Calculated properties

the Cu vacancy on Al/Cu-terminated C2/m CuAl(100), ideal cut, lowest-energy termination, cell with β = 125° by r²SCAN (remark: not checked against measurements; this ideal face wouldn't be stable in equilibrium) => effective formation energy for the stoichiometric composition of the bulk at 300 °C, relative to that bulk -0.05 eV
amorphous InGaZnO_x (In/Ga/Zn molar ratio 2/1/3), In atom (with a share of the trapped electrons; neighbours O at 2.10, 2.17 and 2.28 Å; nearest metal Ga at 2.66 Å; 1.72 Å from the defect) at an O vacancy holding one H (charge -1; as H on metal; the missing O was bonded to 1 In, 2 Ga and 1 Zn; nearest metals Ga at 1.3 Å, In at 1.7 Å, Zn at 2.7 Å, Ga at 3.1 Å and Zn at 3.3 Å) by LAK on r2SCAN geometries (remark: such values missed their lab check, which had only other elements; a learned potential made the glass; metals trap two of the electrons, and in HSE06 such forms are almost never as stable as charge +1; the sign means little, as η is near 1) => ¹¹⁵In NMR quadrupolar coupling parameter C_Q -325 MHz, quadrupolar asymmetry parameter ηQ 0.89
ion-pair production in the gas phase (e + C2F5CH=CH2 → CH2CHCF2CF2⁺ + F⁻ + e), parent molecule: 3,3,4,4,4-pentafluoro-1-butene by ωB97M-V//ωB97X-D3(BJ) (remark: not checked against measurements) => thermochemical threshold at 0 K 10.31 eV
indium gallium oxide (amorphous, 2 In per 1 Ga), In atom (bonded to 5 O; 2.11 Å from the defect) at an O vacancy (charge +2; the missing O was bonded to 3 In and 1 Ga; nearest metals In at 2.1 Å, Ga at 2.1 Å, In at 2.4 Å, In at 2.7 Å and Ga at 3.1 Å) by LAK on r2SCAN geometries (remark: such values missed their lab check, which had only other elements; a learned potential made the glass) => ¹¹⁵In NMR quadrupolar coupling parameter C_Q 340 MHz
amorphous SiO2 after drying, with exposed, strained Si and a free OH coverage of 1.4 per nm², tricarbonyl(trimethylenemethane)ruthenium adsorbed on a full inhibitor layer of aniline (bound by aniline → C6H6N* + H*; 1.4 per nm²), less one molecule per cell,, 1.45 nm² cell by r2SCAN+rVV10 (remark: not checked against measurements; one patch of a glass that a learned potential made; the slab has a lower form) => E_ads of the molecule (negative = bound) -0.67 eV
the gas-phase dissociative electron attachment e⁻ + AsOF3 → AsOF2 + F⁻ by CCSD(T)//ωB97X-D3(BJ) (remark: not checked against measurements) => thermochemical threshold at 0 K 1.26 eV
reduced-density amorphous InGaZnO4 (ρ = 5.24 g cm⁻³), O atom (bonded to 1 In, 1 Ga and 1 Zn; 3.17 Å from the defect) at an O vacancy holding one H (charge +1; as H on metal; the missing O was bonded to 1 In, 1 Ga and 1 Zn; nearest metals Zn at 1.8 Å, In at 2.0 Å, Ga at 2.8 Å, Zn at 3.0 Å and Zn at 3.3 Å) by LAK on r2SCAN geometries (remark: such values missed their lab check; a learned potential made the glass; the structure isn't a minimum in HSE06) => ¹⁷O quadrupole coupling constant (C_Q) 4.74 MHz
Pca2_1 HfO2 (010) slab in vacuum (6 cation layers), polar axis c, with 2 × (O added as a peroxide) on each face per 26 Å² cell by HSE06 on r2SCAN+rVV10 geometries (remark: not checked against measurements; the k-mesh can miss a band edge) => χ (from bulk CBM, face with higher E_vac) 4.29 eV, electron affinity χ of the lower-E_vac face, referenced to the bulk conduction band minimum 2.85 eV